DFT results

| Compound | Symmetry | System | Functional | Computed VBM–CBM gap [eV] | lab value |
|---|---|---|---|---|---|
| CsCl-type yttrium antimonide | Pm-3m | - | rMS-RPBEl | 0.00 | - |
| Ni4Sn | R-3m | - | DFT-HSE06 | 0.00 | - |
| strontium copper oxide SrCu$_2$O$_2$ | I4$_1$/amd | biaxial ε$_∥$ = +1%, (100) plane | DFT-HSE06 | 3.24 | SrCu2O2 (I41/amd): band gap = 3.2 eV (p-type) |
| CaNi3Si2 | P6/mmm | - | r2SCAN+rVV10 | 0.00 | - |